DFT results

monoclinic GaB5As6 (Cm) by PBE -> lattice parameter a 13.12 Å, lattice constant b 3.480 Å, cell length c 8.380 Å
monoclinic ordered ZnSn0.5Si0.5O3 (Cm) by PBE -> theoretical density 5.002 g/cm3, mean nearest-neighbour (NN) spacing 1.886 Å, lattice parameter a 11.18 Å, lattice constant b 3.036 Å, cell length c 8.030 Å, lattice parameter β (conventional cell) 114.5 deg
tetragonal ruthenium nickel silicide RuNiSi4 (P4/mmm), (101) slab, film thickness 9.5 Å by PBEsol -> electron work function 5.03 eV
tetragonal intermetallic RuCoNiCu (I-4m2) by PBEsol -> lattice parameter a 3.560 Å, cell length c 7.134 Å, theoretical density 10.37 g/cm3, mean nearest-neighbour (NN) spacing 2.517 Å, shortest interatomic distance 2.517 Å
orthorhombic magnesium zinc oxide Mg2ZnO3 (Immm), (010) slab, film thickness 8.5 Å by PET-OMAD-S (machine-learned potential) -> E_surf 0.88 J/m^2
trigonal ordered SnS1.5Se0.5 (P3m1), gallium atom occupying a tin lattice site (Ga_Sn) (next to 6 S), (0001)-oriented, in-plane biaxial strain of +1%, 1 of 8 sites doped by PBE+D3(BJ) -> lattice parameter a 3.746 Å, cell length c 11.18 Å, ⟨d⟩ from the doped site to its 6 NNs 2.526 Å, relative change in volume per atom -3.987 %
NiAs-type zirconium monotelluride (P63/mmc) by PBEsol -> DOS within ~0.2 eV of E_F 0.372 states/eV per atom
CuZnCdScS4 (I-4) by PBEsol -> atomic volume 21.0 Å³ per atom